Computed values

Formula & Space group & System & measured & Functional & Remark & Formation energy [eV per atom] \\
\hline
monoclinic Zr$_2$SnMoTe$_8$ & P2/m, #10 & - & - & SCAN & not the ground state; doubtful: it includes the strain energy of another functional's geometry & -0.49 \\
orthorhombic Fe$_2$Ag$_3$Cu$_2$Ga & Pmmm, #47 & - & - & PBE & - & 0.24 \\
trigonal Ge$_2$Ga$_2$Te$_5$ & P$\bar{3}$m1, #164 & - & - & LDA & doubtful: it includes the strain energy of another functional's geometry & -0.12 \\
trigonal Zr$_2$TiSe$_6$ & P$\bar{3}$m1, #164 & - & - & PBEsol & doubtful: it includes the strain energy of another functional's geometry & -0.98 \\
hexagonal carborundum & P6$_3$mc, #186 & - & SiC (cubic, beta, F-43m): formation enthalpy = -65.3 kJ/mol (298.15 K) & r2SCAN & - & -0.36 \\
cristobalite-type germanium oxide & P4$_1$2$_1$2, #92 & - & GeO2 (phase not stated): formation enthalpy = -551 kJ/mol (298 K) & SevenNet-l3i5+D3(BJ) (machine-learned potential) & - & -1.64 \\
tetragonal potassium aluminum tetrafluoride & I$\bar{4}$m2, #119 & - & - & PBE+SOC & doubtful: it includes the strain energy of another functional's geometry & -3.33 \\
tetragonal Nb$_4$Ni$_3$P$_8$ & P$\bar{4}$m2, #115 & - & - & BLYP & doubtful: it includes the strain energy of another functional's geometry & -0.42 \\
orthorhombic ordered Cs$_{0.75}$Rb$_{0.25}$F & Cmmm, #65 & - & - & AM05 & doubtful: it includes the strain energy of another functional's geometry & -2.59 \\
orthorhombic ordered In$_{0.5}$Al$_{0.5}$Sb & Ima2, #46 & - & - & PET-OMat-S (machine-learned potential) & - & -0.11 \\
GeZn2O3 & P63mc & - & - & MACE-MPA-0 (machine-learned potential) & - & -1.31 \\
rhombohedral Zr$_2$RuNb$_2$N$_5$ & R3m, #160 & - & - & PBEsol & - & -1.21 \\
Ca2NbSnO6 & P4/mmm & - & - & SevenNet-l3i5 (machine-learned potential) & - & -2.35 \\
PdPt3SiGe3 & Pm & - & - & r2SCAN & doubtful: it includes the strain energy of another functional's geometry & -0.51 \\
tetragonal FeCoB$_2$ & I$\bar{4}$m2, #119 & - & - & LDA & doubtful: it includes the strain energy of another functional's geometry & -0.47 \\
rhombohedral InGaSe$_3$ & R$\bar{3}$, #148 & - & - & BLYP & - & -0.44 \\
AlB3N4 & Imm2 & - & - & LDA & - & -1.14 \\
tetragonal ordered Sr$_{0.5}$Ba$_{0.5}$H$_2$ & P4/mmm, #123 & - & - & AM05 & - & -0.58 \\
trigonal PbVNSb & P3m1, #156 & - & - & PBE & - & -0.19 \\
orthorhombic WIrO$_4$ & Pmmm, #47 & - & - & r2SCAN & doubtful: it includes the strain energy of another functional's geometry & -1.44 \\
cubic ZnMn$_2$S$_4$ & Fd$\bar{3}$m, #227 & - & - & revPBE & doubtful: it includes the strain energy of another functional's geometry & -0.50 \\
SnPb$_3$S$_2$Se$_2$ & - & nanosheet & - & PBE & - & -0.46 \\
hexagonal AgBSi & P6$_3$/mmc, #194 & - & - & SCAN & doubtful: it includes the strain energy of another functional's geometry & 0.40 \\
In2GaAlO6 & Cm & - & - & LDA & doubtful: it includes the strain energy of another functional's geometry & -2.21 \\